CAM-B3LYP run on rock-salt magnesia finished: calculated band-gap energy = 9.98 eV [measured: band gap 7.8 eV (magnesia)]
HSE06 run on Mg3CdTeS3 [R3m], +1% uniaxial strain parallel to [11-20] finished: calculated direct gap Eg,dir = 2.542 eV
PBEsol run on Ca2CoPtN [P4/mmm] finished: E_form = -0.69 eV/atom
mBJ run on Y2CN2O2 [P-3m1] finished: calculated direct gap Eg,dir = 5.928 eV
r2SCAN run on Ag3Cu [Pm-3m] finished: E_form = 0.09 eV/atom
PBEsol run on TiAuIn2 [P4/mmm] finished: average DOS within approximately ±0.2 eV of the Fermi level = 0.538 states/eV per atom, average vF = 4.382 10⁵ m/s
r2SCAN run on Ga2S3 [Imm2], -0.5% biaxial strain in the (001) plane finished: length of lattice vector a = 3.656 angstrom, unit-cell parameter b = 11.07 angstrom, lattice parameter c = 5.373 angstrom, crystallographic density Dx = 3.599 g/cc, average distance from each atom to its closest neighbor = 2.248 angstrom, minimum first-shell coordination distance d_min of S = 2.201 angstrom [measured: unstrained Ga2S3 (hexagonal): density 3.7 g/cm³]
HSE06 run on Au3CuAg2 [C2/m], +3% uniaxial strain along [010] finished: lowest zone-centre optic mode frequency (negative when imaginary) = 63.44 cm-1
PBEsol run on K2LiSb [F-43m] (remark: doubtful) finished: static relative permittivity = 15.1
r²SCAN+D4 run on RbMg4P3 [P4/mmm] (remark: doubtful: it includes the strain energy of another functional's geometry) finished: E_form = -0.78 eV/atom
DD-PBE0 run on Ba4AsCl5 [Immm] finished: calculated band-gap energy = 3.18 eV
PBEsol+DMFT run on NbWB2 [Pmc21] finished: calculated band-gap energy = 0.00 eV